According to DFT (r2SCAN), TiRu2 (space group P-3m1, #164) has an enthalpy of formation of -0.18 eV atom⁻¹.

According to r2SCAN+rVV10, Cu2RuS3 (space group Pca2_1, #29) has a volume per atom of 14.3 Å3/atom.

According to r2SCAN+rVV10, ZnMn3Te4 (space group P-3m1) has a computed band gap Eg of 0.52 eV.

According to r2SCAN+rVV10, AuSb4P5 (space group P-1, #2) has a volume per atom of 24.1 Å3/atom.

At the r2SCAN+U level, Na11Cu7O12 (space group Cm, #8) shows a spin-spiral energy gain over the lowest collinear state of 0.0 meV per magnetic atom, a turn angle per unit length of the magnetic spiral of 0 ° per nm and a spin-spiral turn angle between the closest neighbors that turn, measured from collinear alignment of 0.00 deg.

According to r2SCAN+rVV10, Hf3Te5 (space group R-3m, #166) has an enthalpy of formation of -0.83 eV atom⁻¹.

According to r2SCAN+rVV10, Ag3F8 (space group P2_1/c, #14) (remark: the magnetic order is undecided) has a maximum local magnetic moment of 0.55 μB, a saturation magnetisation μ_0M_s of 0.08 T and an energetic preference for ferromagnetism over the lowest-lying alternative ordering of 0.0 meV per magnetic atom.

At the r2SCAN+rVV10 level, CuGe2Sb2 (space group P-3m1) (no spin) shows a computed band gap Eg of 0.00 eV.

According to DFT (r2SCAN), CsCl-type LuPd has a D_calc of 11.72 g/cm3, a cohesive energy (E_coh) of 5.16 eV atom⁻¹ and a DOS at EF of 0.518 per eV per atom.

At the DFT (r2SCAN) level, CuIn2WO4 (space group P-1, #2) shows a volume per atom of 13.7 Å3/atom.

At the r2SCAN+U level, LiV2O4 (space group Imma, #74) shows an enthalpy of formation of -2.49 eV atom⁻¹.

According to DFT (r2SCAN), MnFe2S4 (space group Pmn2_1, #31) has a volume per atom of 21.3 Å3/atom.

According to r2SCAN+rVV10, Cu3FeIn2Te6 (space group P-4m2, #115) has a net spin moment of 0.00 μB/atom.

According to r2SCAN+rVV10, Bi3GaSe6 (space group C2) has a computed min. direct gap of 1.22 eV.

At the DFT (r2SCAN) level, Cr2MnGaC (space group P4/mmm, #123) shows a D_calc of 6.29 g/cm3, an energy above the convex hull of competing phases of 43 meV atom⁻¹, a cohesive energy (E_coh) of 4.20 eV atom⁻¹ and a DOS at EF of 0.37 per eV per atom.

According to DFT (r2SCAN), the (110) Co2MnAl surface (space group Fm-3m, #225) has a specific surface energy of 2.36 J/m2.

According to r2SCAN+U, KCuCl3 (space group Ibam) has an enthalpy of formation of -1.34 eV atom⁻¹. Experimentally, KCuCl3 (P21/c) has a formation enthalpy of -667 kJ/mol, or -1.38 eV/atom (single crystal, 298.15 K).

At the r2SCAN+rVV10 level, BiGeSe4 (space group P3, #143) shows a D_calc of 6.25 g/cm3, an energy above the convex hull of competing phases of 75 meV atom⁻¹ and a cohesive energy (E_coh) of 3.16 eV atom⁻¹.

At the DFT (r2SCAN) level, CrRu4 (space group R-3m) shows a compression modulus of 264 GPa.

At the HSE06+D3 level, CoGaTaS5 (space group P3m1, #156) shows a computed band gap Eg of 0.00 eV.

According to r2SCAN+rVV10, SrTi2H6 (space group R-3m, #166) has a D_calc of 3.70 g/cm3, an energy above the convex hull of competing phases of 70 meV atom⁻¹, a cohesive energy (E_coh) of 3.40 eV atom⁻¹ and a DOS at EF of 0.15 per eV per atom.

According to r2SCAN+rVV10, NbNi3Se5 (space group C2/m) has an enthalpy of formation of -0.48 eV atom⁻¹.

According to DFT (r2SCAN), C14 CeOs2 (space group P63/mmc) has a compression modulus of 218 GPa.

According to DFT (r2SCAN), ordered W0.5Mo1.5N3 (space group P6_322, #182) has an enthalpy of formation of -0.51 eV atom⁻¹.

According to r2SCAN+rVV10, Zr2WSe7 (space group P2_1/m, #11) has a D_calc of 6.34 g/cm3 and a cohesive energy (E_coh) of 5.00 eV atom⁻¹.

At the DFT (r2SCAN) level, the (111) L12 MnPt3 surface shows a specific surface energy of 1.79 J/m2.

At the r2SCAN+rVV10 level, HBO2 (metaboric acid) (space group P2_12_12_1, #19) shows a G-modulus of 88 GPa and a Young's modulus of 192 GPa.

According to r2SCAN+rVV10, FeBSe3 (space group R-3, #148) has a D_calc of 5.53 g/cm3, an energy above the convex hull of competing phases of 65 meV atom⁻¹ and a cohesive energy (E_coh) of 4.10 eV atom⁻¹.

At the r2SCAN+rVV10 level, CuMnOSe (space group P2_1/m, #11) shows a computed band gap Eg of 0.00 eV.

At the DFT (PBEsol) level, LaCoPt4 (space group P6/mmm, #191) shows a volume per atom of 17.4 Å3/atom.

According to DFT (r2SCAN), ZnInGeN3 (space group Cc, #9) has an enthalpy of formation of -0.23 eV atom⁻¹.

At the hybrid DFT (HSE06) level, Be4BO4N (space group Cmc2_1, #36) shows a computed min. direct gap of 8.53 eV.